Calculated properties

(001)-oriented LaRuSn surface [C2/m], t_film = 9.9 Å / DFT-PBEsol / work function 2.89 eV
strontium dithionate [R3], sheet, 1-layer / N12-SX / calculated direct gap Eg,dir 7.793 eV
TaNb11 [Immm] / vdW-DF2 / density of states within about 0.4 eV of the Fermi energy 1.447 states/eV per atom
Ti3Ga [Pm-3n], neutral Ti-on-Ga antisite, 32-atom cell / DFT-r2SCAN / density of states within about 0.4 eV of the Fermi energy 1.212 states/eV per atom
MoReS3Se [Cm] / r²SCAN+D3(BJ) / ΔHf -0.67 eV/atom
Ba2VN3 [Cmce] / MACE-MPA-0 (machine-learned potential) / ΔHf -1.06 eV/atom
ordered Sn0.0625Ge0.9375 [Cm], neutral Li_i center, Sn-rich environment, 48 atoms per supercell / DFT-PBEsol (remark: doubtful: it relaxed to a cell whose proportions differ from the given one's by over 8%) / ΔEf -0.07 eV
SrNiCuSi [P-6m2], (11-20) surface, 10.1 Å film / DFT-r2SCAN / E_surf 1.21 J m-2
Ca2Zn2P3 [P-1] / DFT-r2SCAN / calculated maximum bandgap in the neighbourhood of the Fermi energy 0.596 eV / calculated E_LUMO − E_HOMO 0.596 eV
Ga4GeSb2Te [I-42m], Bi_Sb center, 1 in every 10 substituted / DFT (LDA) (remark: doubtful: it includes the strain energy of another functional's geometry) / substitution energy 0.42 eV
ordered Sr2PCl0.5Br0.5 [P2/m], neutral Li_i center, supercell of 32 atoms / TASK (remark: doubtful: the moment doesn't fit the electron count, so bands are partly filled on this k-mesh) / calculated maximum bandgap in the neighbourhood of the Fermi energy 2.460 eV / calculated E_LUMO − E_HOMO 0.000 eV
Sc5AsSe5 [C2/m] / DFT (LDA) / density of states within about 0.4 eV of the Fermi energy 0.351 states/eV per atom
InSbS2 [Cm] / DFT-HSE06 / calculated VBM–CBM gap 0.75 eV
cadmium germanium diphosphide chalcopyrite, Sn_Ge center, 1 in every 8 substituted / DFT-PBEsol / substitution energy 0.12 eV
Ti3Si5C8 [P3m1], P_Si center (site 1 of 5), x_P = 20% / DFT-r2SCAN (remark: doubtful) / total spin magnetic moment of the cell 0.169 μB / maximum site-projected spin moment 0.076 μB
ordered Ta0.5Nb0.5C [P-1], neutral V_C center (site 5 of 5), supercell of 32 atoms / DFT-PBEsol / density of states within about 0.4 eV of the Fermi energy 0.349 states/eV per atom
(11-20)-oriented PdCuSn2 surface [P-3m1], t_film = 8.2 Å / DFT-PBEsol / work function 4.51 eV
(101)-oriented ScZr5Ru4 surface [P4/mmm], t_film = 12.7 Å / DFT-HSE06 / work function 3.74 eV
YLu3W4N12 [C2] / SevenNet-l3i5 (machine-learned potential) / transverse sound velocity vt of the polycrystalline aggregate 2.168 km/s / elastic-constant Debye temperature TD 290.7 K
AgCrTe2 [R-3m], (11-20) surface, 3.9 Å film / DFT-r2SCAN / E_surf 0.37 J m-2
(100)-oriented Pt2Au3Ag2 surface [C2/m], t_film = 9.5 Å / EAM (force field) / E_surf 1.54 J m-2
Ca2TiO4 [Fddd], neutral V_Ti center, supercell of 28 atoms / PBEsol+SOC (remark: doubtful: the run may have ended in a false, metastable or unconverged electronic or spin state) / total spin magnetic moment of the cell 4 μB / maximum site-projected spin moment 0.787 μB
Mo2RhNi [I4/mmm], (100) surface, 5.6 Å film / rMS-RPBEl / density of states within about 0.2 eV of the Fermi energy 1.099 states/eV per atom
Cd4ZnSTe4 [C2] / Stillinger-Weber (force field) / volume per atom 30.9 A^3/atom